Computed values

Task: estimate the HSE result for a neutral Na interstitial in NaSrLaBr6 [P3] (27-atom cell, from the pure elements) (remark: doubtful: it includes the strain energy of another functional's geometry).
Answer: formation energy E$_{f}$ 1.14 eV

Q: What does HSE give for a neutral Pt-on-S antisite ($\mathrm{Pt_{S}}$) in HfPtS$_{2}$Se$_{2}$ [No. 164] (24-atom cell, μ$_{i}$ = μ$_{i}$(pure element)) (remark: doubtful: it includes the strain energy of another functional's geometry)?
A: The formation energy E$_{f}$ is 1.86 eV.

Task: estimate the vdW-DF3-opt2 result for a Na dopant on a Ba site ($\mathrm{Na_{Ba}}$) in trigonal barium silicide [No. 164] (Na doping level: 5.56%).
Answer: D(E) averaged from about 0.4 eV below to about 0.4 eV above E$_{F}$ 0.320 states/eV per atom

Q: What does r²SCAN give for a neutral Li interstitial in K4CdCl6 [R-3c] (44-atom cell) (remark: doubtful: the moment doesn't fit the electron count, so bands are partly filled on this k-mesh)?
A: The M$_{tot}$ per cell is 0.750 μ_B and the maximum spin magnetic moment on a single atom is 0.142 μ_B.

Q: What does DFT-LDA give for cadmium diphosphate [No. 2]?
A: The calculated max. energy gap near E$_{F}$ is 2.814 eV and the calculated energy gap between occupied and unoccupied states is 2.814 eV.

Task: estimate the GGA-PBEsol result for a Br dopant on a Te site ($\mathrm{Br_{Te}}$) (site 1 of 4) in Cd$_{7}$Se$_{3}$Te$_{4}$ [No. 160] (on 1 of 12 sublattice sites).
Answer: ΔE$_{sub}$ 0.04 eV

Q: What does GGA-PBEsol give for the (110) surface of La$_{3}$MgY$_{2}$ [No. 123] (10.3 Å thick layer)?
A: The nearest-neighbor distance averaged over all atoms is 3.399 Å, the slab thickness between the outermost nuclei is 7.533 Å and the smallest interatomic separation is 3.338 Å.

Task: estimate the AM05 result for Cu substituting for Ni (site 2 of 7) in CoNi7Ge4 [Pm] (1 in 14).
Answer: D(E) averaged from about 0.4 eV below to about 0.4 eV above E$_{F}$ 0.496 states/eV per atom

Q: What does GGA-PBEsol give for BCLa$_{6}$Mg$_{4}$ [No. 12]?
A: The ΔH$_{f}$ is -0.01 eV atom⁻¹.

Q: What does mBEEF give for a neutral Li interstitial in GeSi4C5 [C2] (40-atom cell, from the pure elements) (remark: doubtful: it includes the strain energy of another functional's geometry)?
A: The formation energy E$_{f}$ is 2.07 eV.

Task: estimate the GGA-PBEsol result for a Cu dopant on an Au site ($\mathrm{Cu_{Au}}$) (next to 11 Au, 1 Pt and 1 Sr) in Au$_{11}$PtSr [No. 2] (on 1 of 22 sublattice sites).
Answer: ΔE$_{sub}$ 0.20 eV

Task: estimate the DFT-LDA result for Al substituting for Ge in CoNiGe4 [Fmmm] (1 in 16) (remark: doubtful: it includes the strain energy of another functional's geometry).
Answer: ΔE$_{sub}$ -0.76 eV